Simulation summary

Task: estimate the rev-vdW-DF2//r2SCAN+rVV10 result for the reaction HfCp2Cl2 → Hf(C5H5)2Cl* + Cl* (HfCp2Cl2 = dichlorobis(cyclopentadienyl)hafnium) at a full inhibitor layer of bis(dimethylamino)dimethylsilane (bound by SiMe2(NMe2)2 → SiC6H17N2* + ½ H2; 1.9 per nm²) on bare ruthenium(0001) (1.57 nm² of surface per supercell) (remark: not checked against measurements; a product has no bond to the surface, and might desorb; the inhibitors move aside, over an unknown barrier).
Answer: energy of the adsorbed products relative to the separated reactants 0.52 eV

Q: What does rev-vdW-DF2 give for (CH₃)₂NNH₂(ads) → N(CH₃)₂(ads) + NH₂(ads) on Mo(110) (remark: not checked against measurements)?
A: The ΔE_rxn (species adsorbed separately) is -2.32 eV.